r²SCAN gives an O atom (bonded to 3 Ga; 3.68 Å from the defect) at interstitial H (charge -1; as H on metal; nearest metals Ga at 1.5 Å, Ga at 2.6 Å, Ga at 3.4 Å, Ga at 3.4 Å and Ga at 3.5 Å) in amorphous Ga2O3 (remark: such values missed their lab check; a learned potential made the glass; usually not the lowest form at this charge) a quadrupole coupling C_Q of ¹⁷O of 5.26 MHz and a field-gradient asymmetry η of 0.54.
harmonic transition-state theory on r²SCAN+rVV10//rev-vdW-DF2 predicts that SiH₂Cl₂* → SiH₂Cl* + Cl* on Ru/Si-terminated RuSi(110) (CsCl-type) with 12.3 O per nm² already adsorbed (0.97 nm² cell) (remark: the same calculation in rev-vdW-DF2 missed its lab check on clean surfaces' barriers; the layer has a lower arrangement that the search missed; the surface itself rearranges; the layer rearranges into a higher form than its reference, and a lower one may exist; the search may have missed a lower arrangement of the layer; may include a further rebuilding of the surface; only an estimate, as no saddle converged) has a log10 of the reaction probability per collision from the gas (300 °C, if the layer doesn't block it) of -16.7.
ωB97M-V//ωB97X-D3(BJ) predicts that the gas-phase dissociation Y(NMe2)2(OH)⁺ → Y(NMe2)2⁺ + OH (remark: not checked against measurements) has a dissociation energy at 0 K of 3.64 eV.
harmonic transition-state theory on RPBE//rev-vdW-DF2 predicts that the reaction Ru(acac)2(CO)₂* → Ru(acac)2(CO)* + CO* on Ru(101̄5) precovered with 8.9 H per nm² (1.69 nm² cell, acac: acetylacetonate) (remark: any barrier to entering the layer is left out; may be too fast, as any rise to the separated fragments isn't counted) has a log10 of the reaction probability per collision from the gas (300 °C, if the layer doesn't block it) of -17.3.
PBEsol gives the band of the Mo-O stretch of O bonded to Ga and Mo (one mode per cell) at the reacting site after the step MoO2Cl2 → MoO2Cl* + Cl* on pristine GaN(101̄0) (1.0 nm² cell) (remark: the product may have lower forms) a mean length of the stretching bonds of 1.783 Å.
r²SCAN+rVV10 on rev-vdW-DF2 geometries gives an ordered monolayer of the phosphonic acid C10H6F17O3P (R-PO(OH)2 → RPO3H* + H*, R = 1H,1H,2H,2H-perfluorodecyl, H* on a surface anion) on bare (11̄02) surface of α-Al₂O₃ (3.08 molecules per nm², 3 per cell) (remark: not checked against measurements; protons moved, so the layer isn't quite the equation's product) a reaction energy per molecule (from the uncoated surface and the gas, negative if favourable) of -5.12 eV.
TASK on r²SCAN geometries predicts that In2O3 (Ia-3) with P on 6.25% of the In sites (1.9×10²¹ cm⁻³) (periodic array of neutral dopants, site beside 6 O, at the undoped r2SCAN lattice, site symmetry 2, no spin-orbit coupling) (remark: not checked against measurements; the host is distorted throughout the cell; the valence band edge is ill-defined) has a shift on doping of the lowest level into which the valence band edge splits of -0.685 eV, a spectral weight of the lowest level into which the valence band edge splits of 7 %, a shift on doping of the second-lowest level into which the valence band edge splits of -0.424 eV, a spectral weight of the second-lowest level into which the valence band edge splits of 19 %, a shift on doping of the third-lowest level into which the valence band edge splits of -0.259 eV and a spectral weight of the third-lowest level into which the valence band edge splits of 11 %.
LAK on r²SCAN geometries gives an O atom (bonded to 3 In and 2 Zn; 3.41 Å from the defect) at interstitial H (charge +1; as a hydroxyl; nearest metals Zn at 2.4 Å, In at 2.7 Å, In at 2.8 Å, In at 3.0 Å and In at 3.5 Å) in amorphous In-Zn-O with In:Zn = 5:1 (remark: such values missed their lab check; a learned potential made the glass) a quadrupole coupling C_Q of ¹⁷O of 1.68 MHz.
LAK on r²SCAN geometries predicts that an O atom (bonded to 3 Ga at 1.86 to 1.92 Å) in amorphous In-Ga-O with In:Ga = 1:2 (defect-free, quenched sample 5) (remark: such values missed their lab check; a learned potential made the glass) has a quadrupole coupling C_Q of ¹⁷O of 6.23 MHz.
r²SCAN on HSE06 geometries gives substitutional As neighboring substitutional N in cubic diamond (carbon) (charge +1, spin 1/2, about Cs symmetry, nucleus: C with 3 C at 1.48 to 1.49 Å, with the most spin) a net spin on the atom (in its Voronoi cell) of 0.605 electrons.
HISS gives Ga at the Al position neighboring an Al monovacancy in wurtzite aluminum nitride (net spin 2 μB at charge +1 and 3 μB at charge 0) (remark: may be a broken-symmetry spin state; such values missed their lab check) a vertical emission energy if radiative (electron capture at charge +1) of 4.36 eV, a vertical photoionization energy (electron release from charge 0) of 5.70 eV, a vertical emission energy if radiative (hole capture at charge 0) of 0.91 eV and a vertical photoionization energy (hole release from charge +1) of 2.26 eV.
PBEsol on rescaled r²SCAN geometries gives S trapped at a vacancy of Ru in Ru2Al3 [I4/mmm] (S next to 4 Ru and 5 Al, one Al atom moved from its own site to a site of Ru) (remark: not checked against measurements) a binding energy of interstitial S to the vacancy (positive if they attract, without zero-point energy) of 3.33 eV and a binding energy of interstitial S to the vacancy (positive if they attract, with zero-point energy from r2SCAN) of 3.35 eV.
rev-vdW-DF2 predicts that gaseous BiBr3 in the saturated vapor over solid BiBr3 (layered structure, space group C2/m, 2 formula units per primitive cell) (remark: this method missed its lab check on differences between like compounds; melting and decomposition are ignored; this functional's sublimation energies depend on the pseudopotentials) has a mole fraction (at the temperature where the vapor pressure is 1 Torr) of 1.
r²SCAN gives the F-O pair (F off-centre on a vacant Si site and O off-centre on a vacant Ni site) in nickel monosilicide (NiSi) [Pnma] (MnP type structure, 96-site supercell, 4.47 Å apart, on lattice sites 4.04 Å apart, sharing no host neighbours, F beside 3 Ni, O beside 3 Si) a change in the relaxation volume on pairing of -0.4 Å³, a largest displacement of a host atom of 0.31 Å, a Bader charge of F of -0.74 e, a shortest F-Ni distance of 2.04 Å, a displacement of F off the lattice site of 0.58 Å and a Bader charge of O of -1.73 e.
r²SCAN predicts that Mn interstitial migration in bixbyite scandium oxide (path: the lowest for long-range travel, charge +3) (remark: a rival form or path lies close; not checked against measurements) has a migration volume (positive if pressure raises the barrier) of 5.3 Å³.
ωB97X-D3(BJ) predicts that the reaction of MoO₂I₂ with Si₂Cl₆ to form MoO₂(SiCl₃)I and SiCl₃I in the gas phase has an activation entropy at 298 K and 1 bar (from separated reactants, singlet path) of -202.5 J/(mol K) and a zero-point contribution to the activation enthalpy (from separated reactants, singlet path) of 1.5 kJ/mol.
RPBE on r²SCAN geometries gives an Sb atom occupying an Cu site in amorphous Cu₅₀Ta₅₀ (mean over sites) (remark: the same calculation in r2SCAN missed its lab check; a learned potential made the glass; only 1 site gave a value; sites were chosen for an easy hop of the host's atom) an activation energy of the vacancy hop relative to Cu's own (barrier difference less binding) of -0.08 eV.
r²SCAN+rVV10 gives 2H-WSe₂ (P63/mmc) with a substitutional Re_W density of 5.0×10²⁰ cm⁻³ (3.12% of the W sublattice) (bulk layered crystal, periodic array of neutral dopants, at the undoped r2SCAN+rVV10 lattice, site symmetry mm2) (remark: not checked against measurements; another form is close in energy, and other methods may prefer it) a mean nearest-neighbor distance of Re of 2.518 Å, a shortest nearest-neighbor distance of Re of 2.482 Å, a longest nearest-neighbor distance of Re of 2.536 Å, a displacement of Re from the lattice site of 0.16 Å, a magnetic moment per dopant of 0.99 μB and a mean nearest-neighbor distance of the replaced atom in the undoped host of 2.533 Å.
harmonic transition-state theory on RPBE//rev-vdW-DF2 gives the reaction of adsorbed Ni(CH₂CHCH₂)₂ with adsorbed H to form adsorbed Ni(CH₂CHCH₂) and adsorbed CH₃CHCH₂ on the Al-terminated (100) facet of NiAl (remark: only an estimate, as no saddle converged) a log10 of the forward rate constant in s⁻¹ (200 °C, per site at unit coverages) of 4.8, a log10 of the forward rate constant in s⁻¹ (300 °C, per site at unit coverages) of 6.5, a log10 of the forward rate constant in s⁻¹ (400 °C, per site at unit coverages) of 7.7 and a log10 of the backward rate constant in s⁻¹ (300 °C, per site at unit coverages) of -2.9.
optB88-vdW//rev-vdW-DF2 predicts that SiHI₂ adsorbed on (100)-oriented CoSi with Co/Si termination after predeposition of 13.7 Si atoms/nm² (1.17 nm² cell) (remark: the same calculation in rev-vdW-DF2 missed its lab check on clean surfaces) has a formation energy (against HI(g), SiH4(g) and H2(g)) of -2.63 eV and a change in adsorption energy from the clean surface (positive if weaker) of 1.03 eV.
r²SCAN on r²SCAN+rVV10 geometries gives a surface O atom (bonded to Zn, and to Cl of the adsorbate; accepting an H bond from O; 0.7 Å above the adsorbate-free surface's top heavy atom) beside reacted Cl2 (split into Cl (on Zn) and Cl (on O and Zn)) on (0001)-oriented wurtzite-phase ZnO, surface-hydroxylated to 5.6 bridging OH groups/nm² (coverage 0.92 per nm²) (remark: the slab has an unscreened polarization field; other products may be lower) a Bader charge of O (ground state) of -0.83 e.
r²SCAN+rVV10 predicts that acetic acid adsorbed on GaAs(110), with one OH on each top Ga and one H on each top As (coverage 0.74 per nm², intact) (remark: the surface is metastable, as it has a lower form) has a shortest hydrogen bond (O-H···O, from the adsorbate's H to the acceptor) of 1.55 Å, a largest change in O-H bond length on adsorption of 0.052 Å, a largest change in C-O bond length on adsorption of -0.027 Å and a largest change in C-H bond length on adsorption of 0.006 Å.
HSE06 at r²SCAN's lattice predicts that N at the O position neighboring N at the O position in o-hafnium oxide [Pca2₁] (charge +4, at a 4-fold site of O, C1 symmetry) has a bond length N-N (at the defect) of 1.108 Å.
DD-RSH-CAM predicts that Hf at the Al position in luzonite-type Ga₀.₇₅Al₀.₂₅As (an ordered alloy) (remark: spin-orbit coupling matters here, and is left out; less sure for a partly filled d or f shell; this method missed its lab check) has a transition level above valence band (+1/0) of 1.44 eV and a transition level below conduction band (+1/0) of 0.45 eV.